First-principles data

Li2HfAs2 (P-3m1); r2SCAN+rVV10; volume: 18.1 A^3/atom
Sr3La2Sn3 (Cmcm); r2SCAN meta-GGA; volume: 37.1 A^3/atom
Sc2Cr4Ge5 (Ibam); r2SCAN meta-GGA; volume: 15.9 A^3/atom
Li2MgIr (Fm-3m); DFT (PBE); volume: 14.1 A^3/atom
Na5Zr2S3 (P-6m2); r2SCAN meta-GGA; volume: 25.6 A^3/atom
Ar4CsKTe (P-6m2); r2SCAN meta-GGA; volume: 40.7 A^3/atom
La2ReN3 (Immm); r2SCAN meta-GGA; volume: 15.7 A^3/atom
FeO(OH)·H2O (P2_1); r2SCAN+U+rVV10; volume: 7.4 A^3/atom
Cs2VMoF6 (P-3m1); r2SCAN+U; volume: 19.3 A^3/atom
CaCdBi2 (I4/mmm); r2SCAN meta-GGA; volume: 29.5 A^3/atom
Cr2MnSi6 (Immm); DFT (PBE); volume: 11.9 A^3/atom
RbSnIBr2 (P4/mbm); r2SCAN+rVV10; volume: 38.7 A^3/atom